DFT results

DFT-PBEsol run on PtCu3 [Pm-3m], Sn substituting for Pt, 1 in 8 finished: substitution energy = 0.08 eV
hybrid DFT (HSE06) run on Fe2NNiZn [P4/mmm], Mn-on-Ni substitution, with 16.7% manganese finished: density of states within about 0.4 eV of the Fermi energy = 0.174 states/eV per atom, spin polarization near the Fermi level = -24.11 %, net spin magnetic moment per cell = 36.02 μ_B, maximum local spin moment = 3.648 μ_B
DFT-PBEsol run on CGe4Si9 [Cm] finished: polycrystalline transverse sound velocity = 4.210 km s⁻¹, Debye temperature (elastic) = 520.6 K
r²SCAN+rVV10 run on BaCoO6Os (11-20) surface [P312], film 10.2 angstroms in thickness finished: maximum local spin moment = 2.562 μ_B
HSE06+D3(BJ) run on SnPt3S5Te3 [P1], P substituting for Te (site 3 of 3), 1 in 6 finished: density of states within about 0.4 eV of the Fermi energy = 0.170 states/eV per atom
DFT-PBEsol run on F4H2HfK2 [Amm2] (remark: doubtful: the cell and its end members may not have kept one structure) finished: alloy formation enthalpy from the P-62m parent compounds K2HfH6 and K2HfF6 = 6.791 meV/atom
r²SCAN+D3(BJ)-ATM run on LaYCu2Si2 [P-3m1], (11-20) surface, 6.2 Å film finished: calculated energy band gap = 0.00 eV
hybrid DFT (HSE06) run on CaLa4Ag5 [P4/mmm], (110) surface, 10.5 Å film (remark: doubtful: it includes the strain energy of another functional's geometry) finished: surface energy σ = 0.75 J m⁻²
TASK run on MoO8SiY2 [C2], neutral Mo interstitial, 24-atom host supercell finished: net spin magnetic moment per cell = 0.000 μ_B, maximum local spin moment = 1.079 μ_B
vdW-DF2 run on NiSn2Y6 [P-62m] finished: density of states within about 0.4 eV of the Fermi energy = 1.370 states/eV per atom
AM05 run on InTi3 (110) surface [Fm-3m], film 9.3 angstroms in thickness (remark: doubtful: the cells may differ in a second way, such as a distortion that only some of them made, so their differences needn't come from the stated change) finished: net magnetic moment μ = 0.13 Bohr magnetons per atom
r²SCAN+SOC run on Nb4Mo3Rh [Pmmm], Hf substituting for Nb (next to 4 Mo and 4 Rh), 1 in 16 finished: density of states within about 0.4 eV of the Fermi energy = 0.619 states/eV per atom